Simulation summary

crystal	space group	system	theory	remark	result	experiment
RbLiTa2O6	Amm2	-1% biaxial strain in the (001) plane	GGA-PBE	-	total energy per atom referenced to zero strain 2.960 meV atom⁻¹; mean biaxial stress (tension positive) -3.426 GPa	-
As2 Er3 Ni6 P4	Immm	-	GGA-PBE	-	formation enthalpy -0.92 eV/atom	-
1T-TiTe2	P-3m1	at 1 GPa	PBE+D3(BJ)	-	lattice parameter along the a axis 3.672 angstrom; c-axis length 6.313 angstrom; calculated density 6.828 g/cc; ⟨dNN⟩ 2.738 angstrom; shortest Te–neighbor distance in the first coordination shell 2.738 angstrom; longest Te bond length in the first coordination shell 2.738 angstrom	TiTe2 (CdI2 type, P-3m1) at ambient pressure: a = 3.764 Å (X-ray diffraction); TiTe2 (P-3m1) at ambient pressure: density 6.28 g/cm³
Re1 S3 Se1 Sn1	P3m1	-	r2SCAN+D3(BJ)	-	D(E) averaged from about 0.2 eV below to about 0.2 eV above EF 0.363 states/eV per atom	-
Ge2 O6 Ti1	C222	-	GGA-PBE	-	calculated density 2.946 g/cc; ⟨dNN⟩ 1.761 angstrom; lattice parameter along the a axis 5.454 angstrom; b lattice parameter 9.810 angstrom; c-axis length 6.091 angstrom; mean distance between the titanium site and the 4 closest atoms 1.811 angstrom	-
Ag2 Al1 Ni1	Pmm2	P = 12 GPa	GGA-PBE	-	D(E) averaged from about 0.2 eV below to about 0.2 eV above EF 0.388 states/eV per atom	-
TaAl5	R-3c	+1.5% uniaxial strain along [0001]	GGA-PBEsol	-	D(E) averaged from about 0.4 eV below to about 0.4 eV above EF 0.292 states/eV per atom; uniaxial stress (+ tensile, − compressive) 3.487 GPa	-
rutile HfO2	P42/mnm	-	r²SCAN	-	calculated density 9.398 g/cc; ⟨dNN⟩ 2.078 angstrom; lattice parameter along the a axis 4.817 angstrom; c-axis length 3.206 angstrom; min. NN distance for Hf 2.078 angstrom	HfO2 (phase not stated): density 10.108 g/cm³ (X-ray diffraction)
TaNbN2	P3m1	-	vdW-DF-C09	-	D(E) averaged from about 0.2 eV below to about 0.2 eV above EF 0.247 states/eV per atom; average electron speed at the Fermi level 3.220 10⁵ m/s	-
MgZn2O3	Imm2	at 5 GPa	r²SCAN	doubtful	hole effective mass (harmonic mean over directions) 0.797 mₑ	-
B1 Si2 V1	R3m	-	MACE-MPA-0 (machine-learned potential)	-	formation enthalpy 0.02 eV/atom	-
PbHfO2S	P4/mmm	-	r²SCAN	-	computed minimum direct energy gap 1.887 eV	-